{"formula": "CoFe", "sg": "Cmme, no. 67", "case": "applied [010]–[100] shear of +2.25%", "xc": "GGA-PBEsol", "mean nearest-neighbor separation [Å]": 2.392, "shortest center-to-vertex distance in the Fe coordination polyhedron [Å]": 2.392, "longest center-to-vertex distance in the Fe coordination polyhedron [Å]": 2.443}
{"formula": "In4Al2NAs5", "sg": "P3m1, no. 156", "xc": "r2SCAN meta-GGA", "volume [Å3/atom]": 24.2}